DFT results

compound & space group & functional & remark & energy of mixing from Cs2CeBr6 and Cs2CeI6 in the P-3m1 structure [meV/atom] \\
\hline
Br3 Ce1 Cs2 I3 & P1, no. 1 & MS2 & doubtful: it includes the strain energy of another functional's geometry & 4.774 \\